Q: What does r2SCAN with HSE06 band edges give for B vacancy in Cd2B2O5 in P-1 (site 2i at 0.32 0.87 0.18)?
A: The transition level above valence band (+2/+1) is 0.79 eV, the transition level below conduction band (+2/+1) is 3.57 eV, the transition level above valence band (+1/0) is 1.25 eV, the transition level below conduction band (+1/0) is 3.10 eV, the transition level above valence band (0/-1) is 2.31 eV and the transition level below conduction band (0/-1) is 2.05 eV.